Pb2HfNbO6 (R3m), at 9 GPa; PET-MAD-S 1.6 (machine-learned potential); enthalpy relative to the P4/mmm structure 10.48 meV/atom
Mg2 O6 Ti1 Zr1 (P4/mmm, no. 123), under a pressure of 5 GPa, initially Cmmm; SCAN; enthalpy relative to the P4/mmm structure 0.000 meV/atom
ordered Sc0.5Al0.5N (Pna2_1, no. 33), at 9 GPa; LDA (remark: doubtful: it includes the strain energy of another functional's geometry); enthalpy relative to the P4/mmm structure 54.95 meV/atom